DFT results

1. anti-CdCl2-type cesium monoxide, Sr dopant on a Cs site (Sr(Cs)): HSE06 (+/0) CTL above the VBM 1.78 eV, (+/0) CTL below the CBM 0.48 eV
2. CdGa₄As₄S (No. 160), H interstitial defect (Hᵢ): r2SCAN with HSE06 band edges (+/-) CTL above the VBM 0.90 eV, (+/-) CTL below the CBM 0.34 eV
3. indium gallium zinc oxide (No. 10), pair made of an Al dopant on a Ga site and an In-site vacancy (Al(Ga)–V(In)), an ordered alloy: HSE06 (remark: Al_Ga–v_In(-2) can rearrange into a lower defect; Al_Ga–v_In can rearrange into a lower defect) (2-/3-) CTL above the VBM 1.48 eV, (2-/3-) CTL below the CBM 1.50 eV
4. β-dimagnesium silicate, P dopant on a Si site (P(Si)): r2SCAN with HSE06 band edges (+/-) CTL above the VBM 4.90 eV, (+/-) CTL below the CBM 1.73 eV
5. CsAgO (No. 139), native Ag interstitial (Agᵢ): r2SCAN+rVV10 with HSE06 band edges (+/0) CTL above the VBM 0.70 eV, (+/0) CTL below the CBM 2.05 eV, (0/-) CTL above the VBM 1.99 eV, (0/-) CTL below the CBM 0.76 eV
6. hexagonal boron nitride, C dopant on a N site (C(N)): HSE06 (+/0) CTL above the VBM 0.13 eV, (+/0) CTL below the CBM 5.39 eV, (0/-) CTL above the VBM 2.50 eV, (0/-) CTL below the CBM 3.02 eV
7. Cd2GeSiP4 (I-4), Ge vacancy: HSE06 (2+/+) CTL above the VBM 0.69 eV, (2+/+) CTL below the CBM 1.40 eV, (+/0) CTL above the VBM 0.70 eV, (+/0) CTL below the CBM 1.39 eV, (0/-) CTL above the VBM 1.73 eV, (0/-) CTL below the CBM 0.35 eV
8. BiZn₂VO₆ (No. 2), Al dopant on a Zn site (Al(Zn)), site 2i at 0.28 0.91 0.59: HSE06 (remark: further charges may be stable) (+/0) CTL above the VBM 3.01 eV, (+/0) CTL below the CBM 1.04 eV